Computed values

Within a mean-field microkinetic model on r2SCAN+rVV10//rev-vdW-DF2 (worse than guessing on published processes), thermal ALD cycle [RhCl(CO)2]2/purge/B2H6/purge for Rh growth on Rh(111) (doses: 10 Pa for 2 s then 100 Pa for 10 s, with 5 s purges) (remark: this model missed its lab check; the model has no sink for the precursor's carbon, so any that stays limits growth; saturation is unsure, as dense layers rebuild the surface; the slab's lower magnetic state isn't used; no growth of Rh, with solid RhB favoured; that may be false, as this functional puts deposition too far uphill; not yet steady) is found to have a net Rh GPC at 100 °C of 0.021 atoms/nm².